First-principles data

Q: What does HSE06 on r2SCAN+rVV10 geometries give for a substrate-free ZrO2 film with a thickness of 6 cation layers, cut parallel to the (001) plane of the polar Pca21 crystal (polar axis [001], 2 H2O added to each side of the 27 Å² surface cell, positive and negative refer to the as-cut polarization) (remark: not checked against measurements; the film left that phase as it relaxed, and what it became depends on the search; sensitive to the arrangement of H; the k-mesh can miss a band edge)?
A: The ionization energy I at the face with positive polarization charge is 5.92 eV, the E_vac − E_VBM at the negative polar surface is 6.27 eV, the electron affinity (EA) on the face with positive polarisation charge is 0.65 eV, the electron affinity χ of the negatively poled surface is 1.00 eV and the calculated VBM–CBM gap (counting any surface states) is 5.27 eV.

Q: What does a collision-limit estimate on ωB97M(2)//PBE0-D3(BJ) give for the gas-phase reaction GaMe2F → GaMe2 + F (remark: not checked against measurements)?
A: The log10(k∞,max/s⁻¹) at 200 °C is -45.6, the log10(k∞,max/s⁻¹) at 300 °C is -34.7 and the log10(k∞,max/s⁻¹) at 400 °C is -27.0.